DFT results

compound, system, theory, remark, (0/−1) level's depth below the conduction band minimum [eV], (−1/−2) level's depth below the conduction band minimum [eV], (0/−2) level relative to the valence band maximum [eV], (0/−1) level relative to the valence band maximum [eV], (−1/−2) level relative to the valence band maximum [eV]
interstitial O in amorphous InGaZnO4 of low density (4.75 g/cm³), "at a site where it rests at charge 0 as a peroxide ion, with O bonded to Zn at 1.96 Å, Ga at 2.13 Å, and O bonded to Zn at 2.02 Å, In at 2.16 Å", HSE06 (relaxed in HSE06), "a learned potential made the glass; not checked against measurements, and a related check on crystals missed; one site in one model", 1.08, 0.86, 1.75, 1.64, 1.86